Within r2SCAN, Sr4Ni3P [Pmm2] (on the lattice of Sr4Pt3P) is found to have a near-Fermi-level density of states (DOS, window half-width ≈ 0.2 eV) of 0.535 states/eV per atom, a polycrystalline shear modulus in the Voigt-Reuss-Hill approximation of 17.88 GPa, a Young's modulus (Voigt–Reuss–Hill average) of 44.18 GPa, a Poisson's ratio (Voigt–Reuss–Hill average) of 0.236, a longitudinal wave speed cL in a polycrystal of 3.462 km s⁻¹ and a transverse wave speed cT in a polycrystalline solid of 2.036 km s⁻¹.
Cd2HgS2Te [I-4m2] was studied in PBEsol, where its E_form equals -0.4 eV per atom.
Zr3NO [R-3] (+3.38% shear strain between [1-100] and [0001]) was studied in PBEsol, where its near-Fermi-level density of states (DOS, window half-width ≈ 0.2 eV) equals 0.487 states/eV per atom, its energy difference ΔE with respect to the unstrained lattice equals 5.570 meV/atom and its shear stress τ equals 3.717 GPa.
Within r2SCAN+D3(BJ), Zr3PtS6Se2 [P3m1] is found to have a ρ of 4.983 g/cm^3, a nearest-neighbor distance averaged over all atoms of 2.541 Å, a unit cell dimension a of 3.669 Å, a cell length c of 23.41 Å and an average distance from the Zr site to its 6 nearest neighbors of 2.580 Å.
Within r2SCAN, Ga2AlAs3 [I-4m2] is found to have a unit cell dimension a of 4.012 Å, a cell length c of 16.99 Å, a ρ of 4.750 g/cm^3, a nearest-neighbor distance averaged over all atoms of 2.454 Å, a shortest Al nearest-neighbour distance of 2.453 Å and a distance from Al to its farthest first-shell neighbor of 2.453 Å.
Within MACE-MPA-0 (machine-learned potential), TiRu2MoN4 [P3m1] is found to have a lowest optical phonon frequency at Γ (imaginary shown as negative) of -52.04 cm-1.
GeSb2S2Te2 [Imm2] was studied in PBEsol, where its atomic volume equals 27 Å³ per atom.
CaHfO3 [R-3] was studied in r2SCAN, where its polycrystalline shear modulus in the Voigt-Reuss-Hill approximation equals 66.48 GPa, its Young's modulus (Voigt–Reuss–Hill average) equals 172.9 GPa, its elastic modulus C11 equals 279.1 GPa, its elastic modulus C12 equals 136.0 GPa and its elastic modulus C13 equals 82.20 GPa.
Within LDA, SbN2F5 [Immm] (remark: doubtful: it includes the strain energy of another functional's geometry) is found to have an E_form of -1.8 eV per atom.
Within HSE06, LiBa2AgAs2 [P-6m2] is found to have a calculated band-gap energy of 1.1 eV.
Mn2FeNi9 [P-3m1] was studied in PET-OMat-S (machine-learned potential), where its lowest optical phonon frequency at Γ (imaginary shown as negative) equals 124.6 cm-1.
Within MGGAC, FeCo3Al2 [P4/mmm] is found to have a near-Fermi-level density of states (DOS, window half-width ≈ 0.2 eV) of 0.229 states/eV per atom and a largest atomic spin magnetic moment of 3.032 μB.
Within HSE06, Ag3VSSe3 [R3m] is found to have an atomic volume of 30 Å³ per atom.
FeRh2S4 [P-1] (+1% uniaxial strain along [001]) was studied in PET-OMat-S (machine-learned potential), where its energy difference ΔE with respect to the unstrained lattice equals 0.684 meV/atom and its tension-positive uniaxial stress equals 1.288 GPa.
ZrRuFeSn [F-43m] was studied in PBEsol, where its near-Fermi-level density of states (DOS, window half-width ≈ 0.2 eV) equals 0.175 states/eV per atom, its ⟨vF⟩ equals 2.080 10⁵ m/s, its polycrystalline shear modulus in the Voigt-Reuss-Hill approximation equals 103.0 GPa, its Young's modulus (Voigt–Reuss–Hill average) equals 263.7 GPa, its elastic modulus C11 equals 338.5 GPa and its elastic modulus C12 equals 131.2 GPa.
LuBiO4 [P2_1/c] was studied in PBEsol (remark: doubtful), where its hole conductivity effective mass (directional harmonic mean) equals 4.057 m_0.